Computed values

crystal  symmetry  system  functional  remark  result
TiSi2  Cmcm  Pd migration by the vacancy mechanism, on Ti's site, paired with a vacancy of Ti, axes a < c < b, rich limits set by the pure elements or spontaneous vacancies, ignoring other compounds  RPBE on r2SCAN geometries  the same calculation in r2SCAN missed its lab check; diffusion in real samples may be far faster  Q with thermal equilibrium vacancies (Ti-rich limit) 6.04 eV; Q with thermal equilibrium vacancies (Si-rich limit) 4.66 eV
Mo3Si  Pm-3n  Bi migration by the vacancy mechanism, on Mo's site, paired with a vacancy of Mo, rich limits set by the pure elements or spontaneous vacancies, ignoring other compounds  RPBE on r2SCAN geometries  the same calculation in r2SCAN missed its lab check; an upper bound; diffusion in real samples may be far faster  Q with thermal equilibrium vacancies (Mo-rich limit) 3.38 eV; Q with thermal equilibrium vacancies (Si-rich limit) 2.97 eV
orthorhombic ZrSi2  Cmcm, #63  vacancy-assisted molybdenum migration, on Zr's site, paired with a vacancy of Zr, axes c < a < b, rich limits set by the pure elements or spontaneous vacancies, ignoring other compounds  optB86b-vdW on r2SCAN geometries  the same calculation in r2SCAN missed its lab check; an upper bound; diffusion in real samples may be far faster  Q with thermal equilibrium vacancies (Zr-rich limit) 7.75 eV; Q with thermal equilibrium vacancies (Si-rich limit) 5.74 eV
cubic NiSi2  Fm-3m, #225  vacancy-assisted ruthenium migration, on Ni's site, paired with a vacancy of Ni, rich limits set by the pure elements or spontaneous vacancies, ignoring other compounds  r²SCAN  this method missed its lab check; an upper bound; diffusion in real samples may be far faster  Q with thermal equilibrium vacancies (Ni-rich limit) 6.00 eV; Q with thermal equilibrium vacancies (Si-rich limit) 5.67 eV